Computed values

(111)-oriented vacancy-ordered double perovskite rubidium hexaiodopalladate surface, film 6.4 angstroms in thickness by HSE06 -> ionization energy 6.17 eV
lead cadmium telluride Pb<sub>4</sub>CdTe<sub>5</sub> [C2/m, monoclinic], (100) surface plane, film 3.9 angstroms in thickness by r2SCAN -> ionization energy 4.50 eV
BSe [P-3m1], sheet, 1 layer by r²SCAN+D4 -> ionization energy 5.89 eV
rubidium lanthanum selenide RbLaSe<sub>2</sub> [R-3m, rhombohedral], (11-20) surface plane, film 17.6 angstroms in thickness by PBEsol -> ionization energy 4.29 eV